{"compound": "α-cristobalite SiO2(101) surface with 4.9 single silanol groups per nm²", "system": "band of the symmetric O-C stretch of CH bonded to two O (one mode per cell) at the reacting site after the step O-Ru(C5H5)* + HCOOH → O-Ru(O2CH)* + CpH (earlier: RuCp2 binds at O-H and loses Cp as CpH), cell covering 1.6 square nanometres", "method": "rev-vdW-DF2", "remark": "the product may have lower forms", "avg. bond length (stretching bonds) [Å]": 1.279}